Computed values

At the r²SCAN level, H at an interstitial site (H_i) in aluminum [Fm-3m, no. 225] shows a H binding energy (one added atom) of -0.81 eV, a volume change on inserting one H atom of 2.7 Å^3 and a M_tot(host cell + one H atom) − M_tot(host cell) of 0.00 μB.

According to the study of doping limits (r2SCAN+rVV10, against HSE06's band edges), Al2GeSe [I-42d, no. 122] has an EC − EF at the n-type doping limit of 0.24 eV, a p-type doping limit above the VBM of 0.36 eV and a higher of the two doping limits, each measured into the gap from its band edge of 0.36 eV.

At the r2SCAN+rVV10 level, Nd2PdSb4 [P-4m2, no. 115] shows a modulus of rigidity of 30 GPa and a tensile modulus of 80 GPa.

At the r2SCAN+U+rVV10 level, Cl6Mn2Sn [P-31m, no. 162] shows a ΔHf of -1.4 eV per atom.